Computed values

Compound	Symmetry	System	Functional	Remark	Result
Si	Fd-3m	Al on Si's site at the Lomer edge dislocation, Burgers vector 1/2⟨110⟩, line along ⟨110⟩, glide plane (001), core structure: 5/7 ring, one defect per 15.4 Å of line	HSE06 on r2SCAN geometries	the same calculation in r2SCAN missed its lab check; the crystal between the cell's cores is strongly sheared	dislocation binding energy for a Fermi level 0.23 eV above the valence band maximum, positive if attractive 1.02 eV; dislocation binding energy for a Fermi level 0.93 eV above the valence band maximum, positive if attractive 1.02 eV
amorphous Al2O3 with 7.2×10¹⁴ OH/cm²	-	reaction O-[C4H12NSi]* + MoCl5 → O-MoCl4* + [C4H12NSi]Cl at a full inhibitor layer of bis(dimethylamino)dimethylsilane (bound by SiMe2(NMe2)2 + H* → SiC4H12N* + C2H7N; 1.8 per nm²), 1.11 nm² periodic slab, gas held at 10 Pa	transition-state theory on HSE06-D3(BJ)//r2SCAN+rVV10	not checked against measurements; an unconfirmed saddle; one patch of a glass that a learned potential made; other bonds change too; the slab has a lower form; with estimated vibrations	log10 of the surface reaction rate constant relative to the adsorbed state, k in s⁻¹, T = 400 °C 3.7
Ni3Si	Pm-3m	O interstitial, lowest-energy site, O coordinated by 1 Si and 3 Ni, O from H2O with H2 as by-product	PBEsol on rescaled r2SCAN geometries	not checked against measurements	energy of solution ΔE_sol (ZPE not included) 3.71 eV; energy of dissolution (r2SCAN ZPVE included) 3.52 eV
homogeneous gas-phase protolytic reaction between ScBr3 and HCOOH producing Sc(HCOO)Br2 and HBr	-	-	r2SCAN-D4//ωB97X-D3(BJ)	the same calculation in ωB97M-V missed its lab check on transition metals' reaction enthalpies	enthalpy change of the reaction at 298 K -57.0 kJ mol⁻¹
amorphous indium zinc oxide with an atomic In:Zn ratio of 1:3	-	Zn atom (bonded to 4 O at 1.94 to 1.99 Å), quenched sample no. 3, free of defects	r²SCAN	such values missed their lab check; a learned potential made the glass; the sign means little, as η is near 1	⁶⁷Zn quadrupole coupling constant (C_Q) 13.9 MHz; asymmetry parameter η of the electric field gradient tensor 0.91
wurtzite ZnO	-	Cr on the Zn site, charge +2, spin 1, about C3v symmetry, nucleus: Zn with 4 O at 1.94 to 2.11 Å, 3.27 Å from the atom with the most spin, mean of 9 alike	HSE	the isotropic part lacks core polarization	principal component of A(⁶⁷Zn) with the smallest absolute value 2.06 MHz; ⁶⁷Zn principal hyperfine coupling constant (intermediate in magnitude) 2.11 MHz; largest-magnitude principal value of the ⁶⁷Zn hyperfine tensor 2.75 MHz
Cp2Ru on a clean Ru(0001) surface	-	molecularly adsorbed at 0.99 per nm²	r2SCAN+rVV10	partly dissociated, with a bond stretched by over 18%; at best metastable, as a reacted form is lower in r2SCAN+rVV10	min d(Ru–Ru) (adsorbate–substrate) 2.71 Å; d_min(C_ads-Ru_surf) 2.13 Å; d_min(H_ads-Ru_surf) 1.81 Å; largest Ru-C bond length change upon adsorption 0.521 Å; largest C-H bond length change upon adsorption 0.115 Å; largest-magnitude change in C-C bond length on adsorption (signed) 0.056 Å
gas-phase reaction Cu2Cl2 → 2 CuCl	-	-	RPBE//PBE0-D3(BJ)	not checked against measurements	ΔH_298 of dissociation 161.5 kJ mol⁻¹
gas-phase abstraction Ru(EtCp)(dmpd) + H → Ru(CH3C(CH2)CHC(CH2)CH2)(EtCp) + H2	-	dmpd: 2,4-dimethylpentadienyl	transition-state theory with Eckart tunneling on ωB97M-V//ωB97X-D3(BJ)	not checked against measurements	high-pressure-limit log₁₀(reaction efficiency per collision) at 100 °C -6.0; high-pressure-limit log₁₀(reaction efficiency per collision) at 200 °C -5.3; high-pressure-limit log₁₀(reaction efficiency per collision) at 300 °C -4.8; high-pressure-limit log₁₀(reaction efficiency per collision) at 400 °C -4.4
surface reaction HCO_ads → CO_ads + H_ads on CoAl(110), Al/Co termination	-	-	harmonic transition-state theory on optB88-vdW//rev-vdW-DF2	the same calculation in rev-vdW-DF2 missed its lab check on barriers; the saddle is mainly another motion than the bond's breaking	log10(k1/s⁻¹), forward step, T = 200 °C 7.3; log10(k1/s⁻¹), forward step, T = 300 °C 8.3; log10(k1/s⁻¹), forward step, T = 400 °C 9.1; log10 kb (s⁻¹ per site, unit coverages) at 300 °C -3.4
pre-reactive complex for MoOF4 + cyclo-(NHSiH2NHSiH2) → MoO(NHSiH2NHSiH2F)F3 (gas phase)	-	singlet; second reactant: a molecular model of a silazane ring of two Si; surface modeled: silicon nitride	r2SCAN-D4//ωB97X-D3(BJ)	not checked against measurements; a structure keeps a stray imaginary mode	enthalpy relative to the separated reactants at 298 K -75.3 kJ mol⁻¹
Ni(CH2CHCH2)* -> Ni(CH2CHCH)* + H* on δ-Ni2Si(100) with Ni termination, in the b < a < c setting	-	-	RPBE//rev-vdW-DF2	-	forward activation barrier from the adsorbed reactant 0.86 eV